Simulation summary

## Mg2Ag (space group I4/mmm), (105) surface
r²SCAN results
surface energy: 0.9 J/m²

## Y-Cu-Ga compound Y3Cu2Ga (space group P-3m1)
r²SCAN results
formation energy: -0.4 eV per atom